{"compound": "neutral Ba atom interacting with a neutral Hf atom in vacuum", "system": "different orbitals for different spins, lowest state found", "method": "scalar-relativistic MP2", "remark": "unlike r2SCAN's", "net number of unpaired electrons at 0.7 Å": 2, "net number of unpaired electrons at 1.3 Å": 0.00, "net number of unpaired electrons at 2 Å": 0.00, "net number of unpaired electrons at 2.2 Å": 2, "net number of unpaired electrons at 2.4 Å": 2}
{"compound": "neutral Be atom interacting with a neutral Kr atom in vacuum", "system": "different orbitals for different spins, lowest state found", "method": "scalar-relativistic r²SCAN", "net number of unpaired electrons at 0.1 Å": 2, "net number of unpaired electrons at 0.125 Å": 2, "net number of unpaired electrons at 0.15 Å": 2, "net number of unpaired electrons at 0.2 Å": 2, "net number of unpaired electrons at 0.25 Å": 2, "net number of unpaired electrons at 0.3 Å": 2}
{"compound": "an isolated pair of neutral K and V atoms", "system": "lowest electronic state found, spin-unrestricted", "method": "scalar-relativistic r²SCAN", "net number of unpaired electrons at 1.1 Å": 4, "net number of unpaired electrons at 1.2 Å": 4, "net number of unpaired electrons at 1.3 Å": 4, "net number of unpaired electrons at 1.4 Å": 4, "net number of unpaired electrons at 1.5 Å": 4, "net number of unpaired electrons at 1.6 Å": 4}
{"compound": "neutral F atom interacting with a neutral Nb atom in vacuum", "system": "different orbitals for different spins, lowest state found", "method": "scalar-relativistic r²SCAN", "net number of unpaired electrons at 1.3 Å": 2, "net number of unpaired electrons at 1.4 Å": 2, "net number of unpaired electrons at 1.5 Å": 4, "net number of unpaired electrons at 1.6 Å": 4}